DFT results

With r2SCAN, we obtain for orthorhombic La<sub>2</sub>Au<sub>3</sub>Ge (space group Pmm2) a plasma frequency of 3.57 eV, an rms Fermi velocity ⟨v_F²⟩^(1/2) of 4.70 ×10⁵ m/s, a product of resistivity and mean free path of 20.2 ×10⁻¹⁶ Ω m², a ħω_p,min of 2.90 eV, a maximum plasma frequency of 4.39 eV and a figure of merit ρλ along the optimal transport axis of 13.5 ×10⁻¹⁶ Ω m².
Calculations on Sr2YFeO5 (space group Cmc21) with r²SCAN+U yield a per-atom electron population of the occupied Y(4d) states of 1.3, a centre of gravity of the occupied Y 4d states with respect to the top of the valence band of -1.92 eV, a per-atom electron population of the occupied Fe(3d) states of 5.7, a centre of gravity of the occupied Fe 3d states with respect to the top of the valence band of -5.02 eV, a per-atom electron population of the occupied O(2p) states of 5.2 and a centre of gravity of the occupied O 2p states with respect to the top of the valence band of -1.59 eV.
Calculations on monoclinic KY<sub>3</sub>Ag<sub>2</sub>Se<sub>6</sub> (space group C2/m) with r²SCAN+rVV10 yield an E<sub>f</sub> of -1.58 eV per atom.
Calculations on BaCuScSeS2 (space group Cmcm) with r²SCAN shifted to the HSE06 gap yield a computed blueshift of the absorption onset from the bandgap of 0.76 eV, a direct-transition absorption onset at α = 10 × 10⁴ cm⁻¹ of 3.06 eV, a direct-transition absorption coefficient α(589 nm) of 0.58 per μm and a theoretical maximum power conversion efficiency of a 0.5 μm thick solar cell from direct absorption of 13.9 %.
Calculations on monoclinic BaAl<sub>2</sub>Ge<sub>2</sub>O<sub>8</sub> (space group P2<sub>1</sub>/c) with r²SCAN shifted to the HSE06 gap yield a direct-transition absorption onset at α = 1 × 10⁴ cm⁻¹ of 6.52 eV, a computed blueshift of the absorption onset from the bandgap of 0.58 eV, a direct-transition absorption onset at α = 10 × 10⁴ cm⁻¹ of 7.08 eV, a direct-transition absorption coefficient α(589 nm) of 0.00 per μm and a theoretical maximum power conversion efficiency of a 0.5 μm thick solar cell from direct absorption of 0.0 %.
With HSE06, we obtain for rhombohedral KRa<sub>2</sub>Ni<sub>2</sub>F<sub>9</sub> (space group R3m) a computed smallest valence-to-conduction band separation at the same k-point of 6.39 eV and a computed band gap with SOC of 6.29 eV.
With r2SCAN, we obtain for MgZnS2 (space group Pmn21) a bulk modulus B<sub>0</sub> of 68 GPa.
Calculations on Y6Ge2TeSe3 (space group C2/m) with r²SCAN+rVV10 yield an electronic density of states N(E<sub>F</sub>) with SO coupling of 0.28 per eV per atom.
With r2SCAN, we obtain for Cs2TlCu2F7 (space group I4/mmm) an E<sub>f</sub> of -2.24 eV per atom.
Calculations on SrMnC (space group P4/nmm) with r²SCAN+rVV10 yield a reflectance dip wavelength of 400 nm and a R at the reflectance dip of 23 %.
Calculations on CsMg4BiSb2 (space group P4/mmm) with r²SCAN shifted to the HSE06 gap with spin–orbit coupling yield a refractive index at 589 nm (E ⊥ c) of 3.59 and a c-axis refractive index at 589 nm of 3.54.
Calculations on tetragonal Rh<sub>3</sub>AgZn<sub>4</sub> (space group P4/mmm) with r2SCAN yield a bare Drude plasma energy of 5.36 eV, a minimum principal-axis bare plasma energy ħω_p,min of 5.22 eV, a −ε′/ε″ (633 nm) of 0.27, a solar absorptance of an opaque sample of 40 %, a T<sub>vis</sub> of a 10 nm film of 28 % and a mean ε2 over 800–2500 nm (interband only, no Drude term) of 25.
With r2SCAN, we obtain for Mn2CoPd9 (space group P4/mmm) a magnetization M of 1.10 Bohr magnetons per atom.
With r2SCAN, we obtain for orthorhombic Y<sub>3</sub>HfAs<sub>4</sub> (space group Cmmm) a plasma frequency of 4.00 eV, an rms Fermi velocity ⟨v_F²⟩^(1/2) of 8.15 ×10⁵ m/s, a product of resistivity and mean free path of 25.3 ×10⁻¹⁶ Ω m², a ħω_p,min of 3.94 eV, a maximum plasma frequency of 4.07 eV and a figure of merit ρλ along the optimal transport axis of 24.6 ×10⁻¹⁶ Ω m².
Calculations on orthorhombic FeRu<sub>3</sub>O<sub>6</sub> (space group Cmmm) with r²SCAN+U yield a ⟨q<sub>Bader</sub>⟩(Fe) of 1.49 e, a ⟨q<sub>Bader</sub>⟩(Ru) of 1.62 e and a ⟨q<sub>Bader</sub>⟩(O) of -1.06 e.
With r²SCAN+rVV10, we obtain for Ba2SrTe3 (space group P-3m1) a V<sub>zz</sub> at the Ba nucleus of -0.74 ×10²¹ V/m², an asymmetry parameter of the electric field gradient at Ba of 0.00, a Ba quadrupolar coupling constant C<sub>Q</sub> (absolute value) of 4.25 MHz, a highest-frequency Ba NQR line of 2.12 MHz, a V<sub>zz</sub> at the Sr nucleus of 0.69 ×10²¹ V/m² and an asymmetry parameter of the electric field gradient at Sr of 0.00.